Calculated properties

formula; symmetry; case; theory; result
Ba₂TiPtO₆; Fm3̄m; on the lattice of Ba2ZrPtO6; DFT (r2SCAN); "mean distance to the nearest neighbour 2.205 Å; mean distance from the Ti site to its 6 nearest neighbours 2.023 Å"
ordered AuIn₀.₅Ga₀.₅Te₂; I4̄2m; on the lattice of Ag2InGaTe4; DFT (r2SCAN); "mean distance to the nearest neighbour 2.725 Å; mean distance from the Au site to its 4 nearest neighbours 2.747 Å"
ScNbO₄; C2/m; on the lattice of AlNbO4; DFT (r2SCAN); "mean distance to the nearest neighbour 1.862 Å; mean distance from the Sc site to its 6 nearest neighbours 2.008 Å"
LaPd₂Au₄; I4/mmm; on the lattice of SrPd2Au4; DFT (r2SCAN); "mean distance to the nearest neighbour 2.790 Å; mean distance from the La site to its 20 nearest neighbours 3.449 Å"
Al₃NPAs; P3m1; +1% biaxial strain in the (11-20) plane, other dimensions held; DFT (r2SCAN); "mean distance to the nearest neighbour 2.156 Å; shortest distance from P to its first shell of neighbours 2.307 Å; longest distance from P to its first shell of neighbours 2.365 Å"
LaScNi2Sn2; P-3m1; +1.5% shear strain between [11-20] and [0001]; DFT (r2SCAN); "mean distance to the nearest neighbour 2.746 Å; shortest distance from Sn to its first shell of neighbours 2.584 Å; longest distance from Sn to its first shell of neighbours 3.359 Å"
Zr₂Zn₂GaSn; P6̄m2; on the lattice of Zr2Zn2GaAl; DFT (r2SCAN); "mean distance to the nearest neighbour 2.631 Å; mean distance from the Sn site to its 3 nearest neighbours 2.479 Å"
beta-BeO; -; +4.5% biaxial strain in the (110) plane, other dimensions held; DFT (r2SCAN); "mean distance to the nearest neighbour 1.673 Å; shortest distance from Be to its first shell of neighbours 1.661 Å; longest distance from Be to its first shell of neighbours 1.712 Å"